Relaxed structures from a DFT study of S on Ta's site at the 1/2⟨111⟩ 71° mixed dislocation in Ta (Im-3m)

They can include metastable forms and reference structures, such as a clean host or a free molecule. Learned potentials proposed many of the starting structures, and made any amorphous part.

The defect in the dipole's cell (STa413), relaxed in PBEsol with the first 225 atoms held:
414
Lattice="30.8487 0 -0.4737 1.2608 27.9065 0.4453 0 0 8.5265" pbc="T T T"
Ta 18.21 3.347 -0.18
Ta 26.488 3.178 -0.105
Ta 22.396 5.496 -0.124
Ta 30.56 5.538 -0.113
Ta 26.447 7.771 -0.126
Ta 18.468 7.927 -0.065
Ta 14.782 10.532 0.032
Ta 14.874 15.332 0.028
Ta 7.152 10.682 0.148
Ta 10.999 13.112 0.087
Ta 3.541 8.005 0.234
Ta 10.897 8.396 0.165
Ta 4.018 3.467 0.433
Ta 8.194 5.916 0.442
Ta 8.321 1.388 0.553
Ta 16.731 1.161 0.71
Ta 12.544 3.618 0.685
Ta 20.988 3.244 0.791
Ta 25.112 5.465 0.83
Ta 16.938 5.655 0.817
Ta 29.119 7.811 0.797
Ta 29.246 3.231 0.864
Ta 21.11 7.844 0.857
Ta 17.312 10.373 0.935
Ta 13.34 8.198 1.018
Ta 13.573 13.009 0.996
Ta 13.613 17.757 0.997
Ta 9.647 20.142 1.04
Ta 13.698 22.417 1.038
Ta 9.606 24.735 1.019
Ta 5.402 26.893 0.951
Ta 6.077 8.172 1.098
Ta 9.707 10.812 1.052
Ta 9.69 15.467 1.05
Ta 13.751 26.983 1.077
Ta 2.459 5.63 1.303
Ta 2.677 1.157 1.415
Ta 6.875 3.611 1.431
Ta 11.108 1.388 1.567
Ta 19.551 1.027 1.691
Ta 15.388 3.482 1.689
Ta 11.217 5.923 1.664
Ta 23.741 3.183 1.763
Ta 27.831 5.48 1.782
Ta 19.676 5.563 1.765
Ta 23.771 7.785 1.788
Ta 19.88 10.25 1.843
Ta 15.867 8.04 1.885
Ta 8.526 8.387 1.937
Ta 16.119 12.861 1.906
Ta 16.213 17.662 1.913
Ta 8.203 26.988 1.936
Ta 12.26 10.707 1.957
Ta 8.401 13.1 2.016
Ta 12.291 15.434 1.957
Ta 8.356 17.796 2.011
Ta 12.322 20.127 1.968
Ta 16.417 22.349 1.992
Ta 8.263 22.433 1.974
Ta 12.353 24.729 1.994
Ta 4.626 10.489 2.079
Ta 16.543 26.885 2.065
Ta 0.925 7.888 2.187
Ta 1.184 3.33 2.306
Ta 5.258 5.752 2.266
Ta 5.515 1.293 2.397
Ta 9.711 3.66 2.478
Ta 13.907 1.295 2.568
Ta 26.488 3.178 2.737
Ta 18.21 3.347 2.662
Ta 22.396 5.496 2.718
Ta 30.56 5.538 2.73
Ta 14.147 5.773 2.69
Ta 26.447 7.771 2.716
Ta 18.468 7.927 2.778
Ta 14.782 10.532 2.874
Ta 10.998 13.112 2.929
Ta 14.874 15.332 2.871
Ta 10.988 17.809 2.925
Ta 14.983 20.069 2.899
Ta 10.982 22.448 2.926
Ta 6.848 24.683 2.892
Ta 10.978 27.022 2.926
Ta 10.897 8.396 3.007
Ta 7.152 10.682 2.99
Ta 15.106 24.668 2.965
Ta 3.541 8.005 3.076
Ta 4.018 3.467 3.275
Ta 8.194 5.916 3.284
Ta 8.321 1.388 3.396
Ta 12.544 3.618 3.527
Ta 16.731 1.161 3.552
Ta 20.988 3.244 3.633
Ta 29.119 7.81 3.639
Ta 29.246 3.231 3.706
Ta 25.112 5.465 3.672
Ta 16.938 5.655 3.659
Ta 21.11 7.844 3.699
Ta 17.312 10.373 3.777
Ta 13.573 13.009 3.838
Ta 13.613 17.757 3.839
Ta 5.402 26.893 3.793
Ta 6.078 8.172 3.94
Ta 13.341 8.199 3.86
Ta 9.707 10.812 3.894
Ta 9.69 15.466 3.893
Ta 9.647 20.142 3.882
Ta 13.698 22.417 3.88
Ta 9.606 24.735 3.861
Ta 13.751 26.983 3.919
Ta 2.459 5.63 4.145
Ta 2.677 1.157 4.257
Ta 6.875 3.611 4.273
Ta 11.108 1.388 4.409
Ta 19.551 1.027 4.533
Ta 15.388 3.482 4.531
Ta 11.216 5.923 4.506
Ta 23.74 3.183 4.605
Ta 27.831 5.48 4.624
Ta 19.676 5.563 4.607
Ta 23.771 7.785 4.63
Ta 15.867 8.04 4.727
Ta 19.88 10.25 4.685
Ta 16.119 12.861 4.748
Ta 8.527 8.387 4.779
Ta 12.26 10.707 4.799
Ta 12.291 15.434 4.799
Ta 16.213 17.662 4.755
Ta 12.322 20.127 4.81
Ta 16.417 22.349 4.834
Ta 8.263 22.433 4.816
Ta 12.353 24.729 4.836
Ta 8.203 26.988 4.778
Ta 4.626 10.489 4.921
Ta 8.401 13.1 4.858
Ta 8.356 17.796 4.853
Ta 16.543 26.885 4.907
Ta 0.925 7.888 5.029
Ta 1.184 3.33 5.148
Ta 5.258 5.752 5.108
Ta 5.515 1.293 5.239
Ta 9.711 3.66 5.32
Ta 13.907 1.295 5.41
Ta 18.21 3.347 5.504
Ta 14.147 5.773 5.532
Ta 26.488 3.178 5.58
Ta 22.396 5.496 5.561
Ta 30.56 5.538 5.572
Ta 26.447 7.771 5.558
Ta 18.468 7.927 5.62
Ta 14.782 10.532 5.716
Ta 14.874 15.332 5.713
Ta 14.984 20.069 5.741
Ta 6.848 24.683 5.734
Ta 10.897 8.396 5.849
Ta 7.152 10.682 5.833
Ta 10.999 13.113 5.771
Ta 10.988 17.809 5.767
Ta 10.982 22.448 5.768
Ta 15.106 24.668 5.807
Ta 10.978 27.022 5.768
Ta 3.541 8.005 5.918
Ta 4.018 3.467 6.117
Ta 8.194 5.916 6.127
Ta 8.321 1.388 6.238
Ta 16.731 1.161 6.394
Ta 12.544 3.618 6.369
Ta 20.988 3.244 6.476
Ta 29.246 3.231 6.548
Ta 25.112 5.465 6.514
Ta 16.938 5.655 6.501
Ta 21.11 7.843 6.541
Ta 29.119 7.811 6.482
Ta 17.312 10.373 6.619
Ta 5.402 26.893 6.635
Ta 13.341 8.198 6.702
Ta 9.707 10.812 6.736
Ta 13.573 13.009 6.68
Ta 9.69 15.467 6.735
Ta 13.613 17.757 6.681
Ta 9.647 20.142 6.724
Ta 13.698 22.417 6.722
Ta 9.606 24.735 6.703
Ta 6.077 8.172 6.782
Ta 13.751 26.983 6.761
Ta 2.459 5.63 6.987
Ta 2.677 1.157 7.099
Ta 6.875 3.611 7.115
Ta 11.108 1.388 7.251
Ta 11.217 5.923 7.347
Ta 19.551 1.027 7.376
Ta 23.741 3.183 7.447
Ta 15.388 3.482 7.373
Ta 19.676 5.563 7.45
Ta 27.831 5.48 7.467
Ta 23.771 7.785 7.473
Ta 19.88 10.25 7.527
Ta 15.867 8.04 7.57
Ta 8.527 8.387 7.621
Ta 12.26 10.707 7.641
Ta 16.119 12.861 7.591
Ta 12.291 15.434 7.642
Ta 16.213 17.662 7.598
Ta 8.203 26.988 7.62
Ta 8.401 13.1 7.7
Ta 8.356 17.796 7.695
Ta 12.322 20.127 7.653
Ta 16.417 22.349 7.676
Ta 8.263 22.433 7.659
Ta 12.353 24.729 7.678
Ta 16.543 26.885 7.75
Ta 4.626 10.49 7.763
Ta 0.925 7.888 7.871
Ta 1.184 3.33 7.99
Ta 5.258 5.752 7.95
Ta 5.515 1.293 8.081
Ta 9.712 3.66 8.162
Ta 13.907 1.295 8.252
Ta 14.147 5.772 8.374
Ta 10.988 17.809 8.61
Ta 14.983 20.069 8.584
Ta 10.982 22.448 8.611
Ta 6.848 24.683 8.577
Ta 15.106 24.668 8.65
Ta 10.978 27.022 8.611
Ta 22.344 0.929 -0.161
Ta 30.35 10.194 -0.196
Ta 22.479 10.159 -0.084
Ta 26.402 12.448 -0.141
Ta 22.536 14.928 -0.084
Ta 30.689 1.017 -0.035
Ta 18.664 12.719 -0.027
Ta 19.147 22.258 0.107
Ta 3.28 12.804 0.203
Ta 23.532 24.301 0.249
Ta 19.358 26.753 0.206
Ta 27.771 26.519 0.374
Ta 27.943 22.061 0.582
Ta 25.116 0.889 0.832
Ta 25.1 10.107 0.83
Ta 29.003 12.502 0.763
Ta 25.105 14.818 0.812
Ta 28.969 17.172 0.797
Ta 25.219 19.567 0.776
Ta 21.222 12.588 0.884
Ta 17.438 15.203 0.942
Ta 21.337 17.394 0.889
Ta 17.632 19.982 0.986
Ta 5.529 22.369 1.021
Ta 1.22 24.436 0.954
Ta 5.828 12.971 1.11
Ta 5.728 17.725 1.097
Ta 1.621 19.906 1.1
Ta 21.926 22.137 1.076
Ta 17.877 24.567 1.096
Ta 2.087 10.319 1.18
Ta 1.957 15.118 1.167
Ta 22.182 26.622 1.195
Ta 26.381 24.259 1.308
Ta 30.578 26.615 1.369
Ta 30.844 22.141 1.48
Ta 31.465 17.43 1.648
Ta 27.734 10.117 1.741
Ta 27.683 14.804 1.725
Ta 27.891 0.923 1.824
Ta 23.802 12.495 1.795
Ta 23.865 17.236 1.791
Ta 27.576 19.5 1.836
Ta 19.987 15.062 1.851
Ta 20.243 19.871 1.892
Ta 4.056 24.579 1.92
Ta 4.289 20.025 2.023
Ta 0.732 12.63 2.142
Ta 4.512 15.284 2.071
Ta 24.849 22.006 2.113
Ta 20.695 24.432 2.077
Ta 24.987 26.522 2.201
Ta 29.223 24.288 2.34
Ta 30.353 10.19 2.647
Ta 30.27 14.934 2.635
Ta 29.994 19.736 2.606
Ta 22.345 0.927 2.682
Ta 26.399 12.444 2.697
Ta 26.417 17.105 2.678
Ta 30.689 1.018 2.809
Ta 22.479 10.162 2.757
Ta 18.662 12.718 2.815
Ta 22.53 14.924 2.756
Ta 18.788 17.544 2.826
Ta 22.794 19.731 2.764
Ta 2.569 26.756 2.817
Ta 2.78 22.276 2.909
Ta 19.149 22.252 2.945
Ta 3.285 12.8 3.043
Ta 7.09 15.408 2.986
Ta 3.153 17.597 3.027
Ta 6.967 20.102 2.95
Ta 19.362 26.75 3.05
Ta 23.549 24.291 3.093
Ta 27.773 26.512 3.219
Ta 27.914 21.952 3.392
Ta 29.002 12.493 3.606
Ta 28.942 17.221 3.612
Ta 25.273 19.521 3.616
Ta 25.117 0.884 3.676
Ta 25.102 10.103 3.672
Ta 21.218 12.59 3.727
Ta 25.098 14.807 3.657
Ta 21.329 17.39 3.732
Ta 17.437 15.203 3.783
Ta 17.634 19.983 3.828
Ta 1.234 24.447 3.797
Ta 5.74 17.722 3.939
Ta 21.941 22.142 3.919
Ta 5.533 22.374 3.861
Ta 17.88 24.565 3.938
Ta 2.088 10.319 4.023
Ta 5.83 12.97 3.952
Ta 1.97 15.113 4.01
Ta 1.694 19.904 3.954
Ta 22.191 26.612 4.04
Ta 26.397 24.225 4.148
Ta 30.572 26.608 4.213
Ta 30.85 22.171 4.319
Ta 31.469 17.41 4.492
Ta 27.734 10.115 4.586
Ta 23.797 12.483 4.635
Ta 27.709 14.791 4.57
Ta 23.847 17.244 4.635
Ta 27.891 0.919 4.666
Ta 19.984 15.061 4.696
Ta 20.258 19.874 4.739
Ta 27.615 19.453 4.776
Ta 4.06 24.582 4.765
Ta 4.515 15.281 4.917
Ta 4.315 20.026 4.867
Ta 20.697 24.432 4.92
Ta 0.73 12.639 4.983
Ta 24.871 21.963 4.962
Ta 24.994 26.513 5.042
Ta 29.21 24.268 5.184
Ta 30.067 19.75 5.431
Ta 22.345 0.926 5.524
Ta 30.355 10.193 5.489
Ta 26.399 12.444 5.541
Ta 30.264 14.94 5.479
Ta 26.366 17.039 5.506
Ta 30.689 1.017 5.649
Ta 22.479 10.161 5.6
Ta 22.533 14.923 5.598
Ta 22.819 19.728 5.612
Ta 18.663 12.718 5.658
Ta 18.797 17.544 5.669
Ta 2.565 26.751 5.661
Ta 7.09 15.409 5.829
Ta 6.969 20.102 5.795
Ta 2.785 22.28 5.757
Ta 19.148 22.252 5.787
Ta 3.281 12.799 5.888
Ta 3.149 17.599 5.871
Ta 23.546 24.288 5.931
Ta 19.359 26.753 5.891
Ta 27.772 26.51 6.058
Ta 27.854 21.933 6.229
Ta 28.998 12.502 6.449
Ta 28.903 17.258 6.437
Ta 25.117 0.887 6.518
Ta 25.104 10.106 6.514
Ta 25.093 14.795 6.519
Ta 25.362 19.528 6.478
Ta 21.221 12.592 6.568
Ta 17.438 15.203 6.626
Ta 21.347 17.398 6.58
Ta 1.216 24.434 6.643
Ta 17.628 19.98 6.668
Ta 5.528 22.373 6.704
Ta 5.828 12.972 6.794
Ta 5.732 17.721 6.784
Ta 1.688 19.904 6.827
Ta 21.914 22.14 6.755
Ta 17.88 24.567 6.78
Ta 2.087 10.317 6.864
Ta 1.961 15.119 6.853
Ta 22.184 26.62 6.879
Ta 26.384 24.227 6.98
Ta 30.572 26.612 7.052
Ta 30.796 22.122 7.18
Ta 31.42 17.446 7.338
Ta 27.733 10.115 7.427
Ta 27.682 14.814 7.418
Ta 27.889 0.921 7.508
Ta 23.799 12.489 7.48
Ta 19.986 15.062 7.536
Ta 23.9 17.242 7.481
Ta 20.236 19.875 7.576
Ta 4.055 24.58 7.607
Ta 4.307 20.026 7.714
Ta 0.73 12.634 7.826
Ta 4.51 15.284 7.759
Ta 24.753 22.029 7.772
Ta 20.692 24.437 7.762
S 27.324 19.999 7.856
Ta 24.989 26.522 7.88
Ta 29.216 24.3 8.017
Ta 29.766 19.708 8.218
Ta 30.263 14.93 8.304
Ta 26.473 17.171 8.354
Ta 22.781 19.721 8.429
Ta 18.794 17.542 8.509
Ta 2.566 26.752 8.5
Ta 6.97 20.102 8.64
Ta 2.769 22.269 8.602
Ta 7.088 15.409 8.671
Ta 3.129 17.606 8.71

The defect in the dipole's cell (STa413), relaxed in PBEsol with the first 225 atoms held:
414
Lattice="30.8487 0 -0.4737 1.2608 27.9065 0.4453 0 0 8.5265" pbc="T T T"
Ta 18.21 3.347 -0.18
Ta 26.488 3.178 -0.105
Ta 22.396 5.496 -0.124
Ta 30.56 5.538 -0.113
Ta 26.447 7.771 -0.126
Ta 18.468 7.927 -0.065
Ta 30.692 1.021 -0.037
Ta 14.782 10.532 0.032
Ta 7.152 10.682 0.148
Ta 10.999 13.112 0.087
Ta 7.092 15.407 0.147
Ta 3.541 8.005 0.234
Ta 10.897 8.396 0.165
Ta 4.018 3.467 0.433
Ta 8.194 5.916 0.442
Ta 8.321 1.388 0.553
Ta 16.731 1.161 0.71
Ta 12.544 3.618 0.685
Ta 20.988 3.244 0.791
Ta 25.112 5.465 0.83
Ta 16.938 5.655 0.817
Ta 29.119 7.811 0.797
Ta 29.246 3.231 0.864
Ta 21.11 7.844 0.857
Ta 17.312 10.373 0.935
Ta 13.34 8.198 1.018
Ta 13.573 13.009 0.996
Ta 13.613 17.757 0.997
Ta 9.647 20.142 1.04
Ta 5.534 22.376 1.026
Ta 13.698 22.417 1.038
Ta 9.606 24.735 1.019
Ta 5.402 26.893 0.951
Ta 6.077 8.172 1.098
Ta 9.707 10.812 1.052
Ta 5.829 12.969 1.112
Ta 9.69 15.467 1.05
Ta 5.74 17.719 1.105
Ta 13.751 26.983 1.077
Ta 2.086 10.318 1.183
Ta 2.459 5.63 1.303
Ta 2.677 1.157 1.415
Ta 6.875 3.611 1.431
Ta 11.108 1.388 1.567
Ta 15.388 3.482 1.689
Ta 11.217 5.923 1.664
Ta 23.741 3.183 1.763
Ta 27.831 5.48 1.782
Ta 19.676 5.563 1.765
Ta 23.771 7.785 1.788
Ta 15.867 8.04 1.885
Ta 8.526 8.387 1.937
Ta 8.203 26.988 1.936
Ta 12.26 10.707 1.957
Ta 8.401 13.1 2.016
Ta 12.291 15.434 1.957
Ta 8.356 17.796 2.011
Ta 12.322 20.127 1.968
Ta 8.263 22.433 1.974
Ta 12.353 24.729 1.994
Ta 4.626 10.489 2.079
Ta 16.543 26.885 2.065
Ta 0.925 7.888 2.187
Ta 1.184 3.33 2.306
Ta 5.258 5.752 2.266
Ta 5.515 1.293 2.397
Ta 9.711 3.66 2.478
Ta 13.907 1.295 2.568
Ta 26.488 3.178 2.737
Ta 18.21 3.347 2.662
Ta 22.396 5.496 2.718
Ta 30.56 5.538 2.73
Ta 14.147 5.773 2.69
Ta 26.447 7.771 2.716
Ta 30.692 1.021 2.806
Ta 18.468 7.927 2.778
Ta 14.782 10.532 2.874
Ta 10.998 13.112 2.929
Ta 10.988 17.809 2.925
Ta 10.982 22.448 2.926
Ta 6.848 24.683 2.892
Ta 10.978 27.022 2.926
Ta 10.897 8.396 3.007
Ta 7.152 10.682 2.99
Ta 7.092 15.407 2.989
Ta 6.974 20.103 2.959
Ta 15.106 24.668 2.965
Ta 3.541 8.005 3.076
Ta 4.018 3.467 3.275
Ta 8.194 5.916 3.284
Ta 8.321 1.388 3.396
Ta 12.544 3.618 3.527
Ta 16.731 1.161 3.552
Ta 20.988 3.244 3.633
Ta 29.119 7.81 3.639
Ta 29.246 3.231 3.706
Ta 25.112 5.465 3.672
Ta 16.938 5.655 3.659
Ta 21.11 7.844 3.699
Ta 17.312 10.373 3.777
Ta 13.573 13.009 3.838
Ta 13.613 17.757 3.839
Ta 5.402 26.893 3.793
Ta 6.078 8.172 3.94
Ta 13.341 8.199 3.86
Ta 9.707 10.812 3.894
Ta 9.69 15.466 3.893
Ta 5.74 17.719 3.947
Ta 9.647 20.142 3.882
Ta 5.534 22.376 3.869
Ta 13.698 22.417 3.88
Ta 9.606 24.735 3.861
Ta 13.751 26.983 3.919
Ta 2.086 10.318 4.026
Ta 5.829 12.969 3.954
Ta 2.459 5.63 4.145
Ta 2.677 1.157 4.257
Ta 6.875 3.611 4.273
Ta 11.108 1.388 4.409
Ta 15.388 3.482 4.531
Ta 11.216 5.923 4.506
Ta 23.74 3.183 4.605
Ta 27.831 5.48 4.624
Ta 19.676 5.563 4.607
Ta 23.771 7.785 4.63
Ta 15.867 8.04 4.727
Ta 8.527 8.387 4.779
Ta 12.26 10.707 4.799
Ta 12.291 15.434 4.799
Ta 12.322 20.127 4.81
Ta 8.263 22.433 4.816
Ta 12.353 24.729 4.836
Ta 8.203 26.988 4.778
Ta 4.626 10.489 4.921
Ta 8.401 13.1 4.858
Ta 8.356 17.796 4.853
Ta 16.543 26.885 4.907
Ta 0.925 7.888 5.029
Ta 1.184 3.33 5.148
Ta 5.258 5.752 5.108
Ta 5.515 1.293 5.239
Ta 9.711 3.66 5.32
Ta 13.907 1.295 5.41
Ta 18.21 3.347 5.504
Ta 14.147 5.773 5.532
Ta 30.692 1.021 5.648
Ta 26.488 3.178 5.58
Ta 22.396 5.496 5.561
Ta 30.56 5.538 5.572
Ta 26.447 7.771 5.558
Ta 18.468 7.927 5.62
Ta 14.782 10.532 5.716
Ta 6.848 24.683 5.734
Ta 10.897 8.396 5.849
Ta 7.152 10.682 5.833
Ta 10.999 13.113 5.771
Ta 7.092 15.407 5.831
Ta 10.988 17.809 5.767
Ta 6.974 20.103 5.801
Ta 10.982 22.448 5.768
Ta 15.106 24.668 5.807
Ta 10.978 27.022 5.768
Ta 3.541 8.005 5.918
Ta 4.018 3.467 6.117
Ta 8.194 5.916 6.127
Ta 8.321 1.388 6.238
Ta 16.731 1.161 6.394
Ta 12.544 3.618 6.369
Ta 20.988 3.244 6.476
Ta 29.246 3.231 6.548
Ta 25.112 5.465 6.514
Ta 16.938 5.655 6.501
Ta 21.11 7.843 6.541
Ta 29.119 7.811 6.482
Ta 17.312 10.373 6.619
Ta 5.402 26.893 6.635
Ta 13.341 8.198 6.702
Ta 9.707 10.812 6.736
Ta 13.573 13.009 6.68
Ta 9.69 15.467 6.735
Ta 13.613 17.757 6.681
Ta 9.647 20.142 6.724
Ta 5.534 22.376 6.711
Ta 13.698 22.417 6.722
Ta 9.606 24.735 6.703
Ta 6.077 8.172 6.782
Ta 5.829 12.969 6.796
Ta 5.74 17.719 6.789
Ta 13.751 26.983 6.761
Ta 2.086 10.318 6.868
Ta 2.459 5.63 6.987
Ta 2.677 1.157 7.099
Ta 6.875 3.611 7.115
Ta 11.108 1.388 7.251
Ta 11.217 5.923 7.347
Ta 23.741 3.183 7.447
Ta 15.388 3.482 7.373
Ta 19.676 5.563 7.45
Ta 27.831 5.48 7.467
Ta 23.771 7.785 7.473
Ta 15.867 8.04 7.57
Ta 8.527 8.387 7.621
Ta 12.26 10.707 7.641
Ta 12.291 15.434 7.642
Ta 8.203 26.988 7.62
Ta 8.401 13.1 7.7
Ta 8.356 17.796 7.695
Ta 12.322 20.127 7.653
Ta 8.263 22.433 7.659
Ta 12.353 24.729 7.678
Ta 16.543 26.885 7.75
Ta 4.626 10.49 7.763
Ta 0.925 7.888 7.871
Ta 1.184 3.33 7.99
Ta 5.258 5.752 7.95
Ta 5.515 1.293 8.081
Ta 9.712 3.66 8.162
Ta 13.907 1.295 8.252
Ta 14.147 5.772 8.374
Ta 10.988 17.809 8.61
Ta 6.974 20.103 8.643
Ta 10.982 22.448 8.611
Ta 6.848 24.683 8.577
Ta 15.106 24.668 8.65
Ta 10.978 27.022 8.611
Ta 22.345 0.925 -0.167
Ta 30.353 10.198 -0.19
Ta 30.246 14.968 -0.196
Ta 22.482 10.154 -0.079
Ta 26.402 12.448 -0.13
Ta 22.518 14.889 -0.056
Ta 26.296 17.176 -0.101
Ta 18.66 12.718 -0.02
Ta 14.878 15.334 0.031
Ta 23.009 19.682 0.029
Ta 19.171 22.242 0.108
Ta 3.276 12.805 0.209
Ta 23.55 24.292 0.221
Ta 19.363 26.747 0.203
S 25.443 19.991 0.395
Ta 27.769 26.523 0.354
Ta 28.023 22.039 0.473
Ta 25.115 0.887 0.825
Ta 25.107 10.101 0.834
Ta 29.002 12.517 0.771
Ta 25.101 14.801 0.834
Ta 28.873 17.266 0.768
Ta 21.215 12.579 0.892
Ta 17.437 15.207 0.948
Ta 21.357 17.404 0.907
Ta 1.24 24.453 0.945
Ta 17.637 19.986 0.992
Ta 1.695 19.911 1.135
Ta 21.98 22.103 1.06
Ta 17.889 24.563 1.097
Ta 1.951 15.123 1.177
Ta 22.192 26.61 1.18
Ta 26.379 24.228 1.26
Ta 30.581 26.623 1.354
Ta 30.867 22.16 1.484
Ta 19.552 1.024 1.69
Ta 27.737 10.12 1.746
Ta 27.69 14.809 1.732
Ta 31.43 17.44 1.664
Ta 27.889 0.923 1.819
Ta 19.878 10.249 1.846
Ta 23.803 12.474 1.802
Ta 23.867 17.23 1.815
Ta 27.409 19.539 1.772
Ta 16.12 12.865 1.909
Ta 19.976 15.057 1.861
Ta 16.221 17.665 1.919
Ta 20.243 19.868 1.884
Ta 4.064 24.585 1.922
Ta 4.316 20.02 2.038
Ta 24.915 21.928 2.015
Ta 16.423 22.347 1.998
Ta 4.509 15.281 2.081
Ta 20.714 24.42 2.064
Ta 0.725 12.647 2.15
Ta 24.986 26.51 2.176
Ta 29.223 24.296 2.307
Ta 30.249 14.963 2.649
Ta 29.953 19.753 2.63
Ta 22.344 0.923 2.675
Ta 30.353 10.2 2.653
Ta 26.405 12.444 2.713
Ta 26.405 17.041 2.745
Ta 22.478 10.154 2.763
Ta 18.659 12.713 2.822
Ta 22.518 14.899 2.769
Ta 18.789 17.544 2.84
Ta 22.702 19.722 2.812
Ta 2.571 26.759 2.813
Ta 14.876 15.334 2.874
Ta 14.989 20.067 2.905
Ta 2.793 22.279 2.922
Ta 3.141 17.599 3.041
Ta 19.156 22.253 2.951
Ta 19.365 26.745 3.042
Ta 3.277 12.804 3.051
Ta 23.556 24.261 3.054
Ta 27.764 26.514 3.192
Ta 27.903 21.97 3.283
Ta 25.152 19.445 3.472
Ta 29.004 12.511 3.616
Ta 28.926 17.268 3.613
Ta 25.114 0.884 3.668
Ta 25.106 10.101 3.675
Ta 21.216 12.584 3.735
Ta 25.075 14.777 3.683
Ta 17.433 15.203 3.79
Ta 21.309 17.367 3.753
Ta 17.629 19.986 3.84
Ta 1.235 24.448 3.787
Ta 21.929 22.15 3.921
Ta 17.883 24.564 3.938
Ta 1.953 15.122 4.017
Ta 1.673 19.91 3.972
Ta 22.192 26.605 4.02
Ta 26.365 24.224 4.091
Ta 30.574 26.615 4.193
Ta 30.84 22.162 4.321
Ta 19.553 1.025 4.531
Ta 31.448 17.432 4.512
Ta 27.738 10.116 4.589
Ta 23.8 12.464 4.646
Ta 27.686 14.82 4.595
Ta 23.832 17.197 4.638
Ta 27.491 19.531 4.634
Ta 27.889 0.922 4.661
Ta 19.878 10.251 4.688
Ta 19.966 15.051 4.704
Ta 16.118 12.864 4.75
Ta 16.213 17.665 4.764
Ta 20.237 19.867 4.758
Ta 16.418 22.347 4.841
Ta 4.064 24.584 4.765
Ta 4.51 15.281 4.924
Ta 4.31 20.023 4.878
Ta 24.858 21.943 4.854
Ta 20.697 24.431 4.91
Ta 0.728 12.645 4.991
Ta 24.985 26.51 5.016
Ta 29.22 24.299 5.145
Ta 22.343 0.927 5.517
Ta 30.353 10.201 5.495
Ta 30.252 14.964 5.492
Ta 29.974 19.758 5.476
Ta 22.478 10.15 5.605
Ta 26.405 12.445 5.557
Ta 22.512 14.893 5.613
Ta 26.354 17.104 5.574
Ta 22.775 19.709 5.638
Ta 18.655 12.714 5.666
Ta 14.876 15.334 5.717
Ta 18.785 17.542 5.684
Ta 2.569 26.756 5.654
Ta 14.992 20.068 5.75
Ta 19.161 22.249 5.8
Ta 2.792 22.279 5.764
Ta 3.278 12.804 5.894
Ta 3.15 17.6 5.884
Ta 23.544 24.279 5.898
Ta 19.36 26.75 5.886
Ta 27.771 26.522 6.033
Ta 27.926 22.014 6.131
Ta 25.19 19.489 6.415
Ta 25.116 0.889 6.512
Ta 25.107 10.103 6.519
Ta 28.999 12.523 6.456
Ta 25.101 14.79 6.527
Ta 28.908 17.261 6.458
Ta 21.213 12.575 6.576
Ta 17.435 15.207 6.636
Ta 21.311 17.386 6.596
Ta 1.236 24.447 6.63
Ta 17.656 19.985 6.685
Ta 1.688 19.907 6.818
Ta 21.935 22.12 6.759
Ta 17.887 24.56 6.783
Ta 1.95 15.124 6.862
Ta 26.382 24.258 6.93
Ta 22.186 26.612 6.864
Ta 30.584 26.625 7.037
Ta 30.855 22.158 7.163
Ta 19.552 1.023 7.374
Ta 27.74 10.121 7.431
Ta 27.678 14.832 7.442
Ta 31.44 17.437 7.355
Ta 27.89 0.924 7.504
Ta 19.879 10.251 7.531
Ta 23.798 12.474 7.489
Ta 19.979 15.055 7.547
Ta 23.803 17.144 7.452
Ta 27.545 19.579 7.474
Ta 16.12 12.865 7.593
Ta 16.225 17.668 7.606
Ta 20.313 19.871 7.613
Ta 4.066 24.586 7.606
Ta 4.312 20.022 7.72
Ta 24.83 22.052 7.663
Ta 16.422 22.342 7.682
Ta 0.725 12.643 7.834
Ta 4.509 15.281 7.765
Ta 20.71 24.421 7.753
Ta 24.987 26.518 7.86
Ta 29.236 24.309 7.988
Ta 29.989 19.748 8.337
Ta 18.81 17.551 8.527
Ta 2.573 26.759 8.497
Ta 14.988 20.067 8.587
Ta 2.794 22.285 8.603
Ta 3.144 17.597 8.727
